SCAN+rVV10 run on SrSeV2O8 [C2/m] finished: volume = 14.2 Å³ per atom